[TPSS] Hf₄S₅Se₃, ultrathin sheet: theoretical VBM–CBM gap = 0.75 eV